Within r2SCAN+rVV10, zircon-type scandium orthovanadate is found to have an E_form of -3.18 eV/atom.
Ca₁₆N₈TeF₇ in #2 was studied in HSE06, where its E_form equals -1.87 eV/atom.
NaHf₃N₄ in #194 was studied in PBEsol, where its E_form equals -1.60 eV/atom.
Within r2SCAN+rVV10, YB in #166 is found to have an E_form of -0.43 eV/atom.
Within r²SCAN, Cd₂SiTe₄ in #121 is found to have an E_form of -0.36 eV/atom.
NeNi₃₂Ge₁₆Si₁₆ in #1 (no spin) was studied in r²SCAN, where its E_form equals -0.27 eV/atom.
Within r²SCAN, CaAg2Ge2 in I4/mmm is found to have an E_form of -0.32 eV/atom.
In₇SbSe₂₀ in #1 was studied in r2SCAN+rVV10, where its E_form equals -0.39 eV/atom.